Computed values

PZT 50/50 (Pb2ZrTiO6) [P4/mmm, tetragonal] | LAK (remark: doubtful) | average electron effective mass: 0.87 m₀
CsKF2 [R-3m] | mBJ | average electron effective mass: 0.84 m₀
PbZnNCl [P3m1, trigonal], +1.5% biaxial strain in the (0001) plane | TASK | average electron effective mass: 0.40 m₀
ordered Sn0.5Ge0.5O2 [Pmn21, orthorhombic] | PBE+U | average electron effective mass: 0.15 m₀
thallium bismuth selenide (TlBiSe2) [R-3m, rhombohedral] | PW91 (remark: doubtful: the gap is so narrow that the bands may be inverted) | average electron effective mass: 0.11 m₀
InGa3O6 [Cm] | RPBE | average electron effective mass: 0.19 m₀
Pb3Zn2S3Se2 [Cm] | PBEsol | average electron effective mass: 0.41 m₀
ScGa2Al2N5 [R3m, rhombohedral], at 10 GPa | LDA | average electron effective mass: 1.46 m₀
tin selenide (SnSe), nanosheet | PBEsol (remark: doubtful) | average electron effective mass: 0.12 m₀
SrPbTi2O6 [P4/mmm, tetragonal], -2.4% biaxial strain in the (001) plane | RPBE (remark: doubtful) | average electron effective mass: 0.66 m₀
Ag2PbPI [P3m1, trigonal] | LDA | average electron effective mass: 0.13 m₀
ordered Si0.5Ge2.5N4 [Pm, monoclinic], +1.5% biaxial strain in the (010) plane | GLLB-SC | average electron effective mass: 0.28 m₀
calcite-type indium borate | MS2 | average electron effective mass: 0.42 m₀
LaTiNO2 [I212121, orthorhombic] | r²SCAN | average electron effective mass: 1.14 m₀
zinc chloride (ZnCl2) [R-3m, rhombohedral] | r²SCAN (remark: doubtful) | average electron effective mass: 0.38 m₀
Zr3Se2S4 [P-1], -0.5% biaxial strain in the (001) plane | PBE+D3(BJ) (remark: doubtful) | average electron effective mass: 0.47 m₀
Cu2CdSnO4 [C2/m, monoclinic], -2% biaxial strain in the (001) plane | PBEsol (remark: doubtful: the gap is so narrow that the bands may be inverted) | average electron effective mass: 0.49 m₀
ordered Sn0.5Ge2.5N4 [R-3m, rhombohedral], -2.4% biaxial strain in the (11-20) plane | PBEsol | average electron effective mass: 0.29 m₀
AlGa2N3 [Fmm2, orthorhombic] | rVV10 (remark: doubtful: it relaxed to a cell whose proportions differ from the given one's by over 8%) | average electron effective mass: 0.20 m₀
BiSbO4 [Cmmm], +0.8% biaxial strain in the (001) plane | PBEsol (remark: doubtful) | average electron effective mass: 0.70 m₀
Ag2TaNbO6 [R-3] | PBE | average electron effective mass: 0.46 m₀
Cs2SiCl2F4 [I4/mmm, tetragonal], -0.5% biaxial strain in the (110) plane | r²SCAN | average electron effective mass: 0.51 m₀
normal spinel magnesium orthotitanate | PBE (remark: doubtful) | average electron effective mass: 2.79 m₀
ordered AlAs0.5Sb0.5 [Pmm2, orthorhombic] | PBEsol | average electron effective mass: 0.16 m₀
BaSrHf2O6 [P4/mmm, tetragonal] | r²SCAN | average electron effective mass: 0.49 m₀
KTaS3 [R3c, rhombohedral] | PBEsol | average electron effective mass: 0.80 m₀
MgScGaO4 [R3m], +1.6% biaxial strain in the (0001) plane, other dimensions held | PBEsol | average electron effective mass: 0.40 m₀
Sr2ZrSnO6 [P4/m, tetragonal], -1% biaxial strain in the (001) plane | AM05 | average electron effective mass: 0.45 m₀
LiBO2 [P21/c] | GLLB-SC | average electron effective mass: 0.66 m₀
HfSnSi2O8 [Immm, orthorhombic] | r²SCAN | average electron effective mass: 0.37 m₀
Ba2ZrPbO6 [P4/mmm, tetragonal] | PBE | average electron effective mass: 0.29 m₀
BaSnN2C2S2Cl2 [Pm, monoclinic], -1.6% biaxial strain in the (001) plane | PBE | average electron effective mass: 0.88 m₀